Simulation summary

compound, symmetry, system, method, remark, surface energy γ [J/m²], experiment
copper oxide CuO, P42/mmc, "(101) slab, 5.0 Å film", PET-OMat-S (machine-learned potential), -, 0.55, -
PdAu intermetallic, P-6m2, "(11-20) slab, 8.4 Å film", PET-OMat-S (machine-learned potential), -, 1.22, -
Ge2BiSbTe5, Cm, "(010) slab, 12.1 Å film", r2SCAN, doubtful: it includes the strain energy of another functional's geometry, 0.15, -
chalcopyrite CuInTe2, -, "(110) slab, 6.7 Å film", PBEsol, doubtful: it includes the strain energy of another functional's geometry, 0.41, -
Lu, P63/mmc, "(11-20) slab, 5.3 Å film", PBEsol, doubtful: it includes the strain energy of another functional's geometry, 1.25, -
alpha-quartz SiO2, -, "(0001) slab, 7.4 Å film", BLYP, doubtful: it includes the strain energy of another functional's geometry, 2.12, "SiO2 (quartz, P3121): mean surface energy = 0.78 J/m² (powder)"
ramsdellite MnO2, Pnma, "(001) slab, 4.6 Å film", PBEsol, not the ground state, 0.72, -
NiPdGe2, Pmn21, "(100) surface, 5.3 Å film", PBEsol, -, 1.41, -